* Ba3Y2O6 (R-3c): r2SCAN, quasi-harmonic to first order thermal expansion along c at 300 K by r2SCAN 9.1 10⁻⁶/K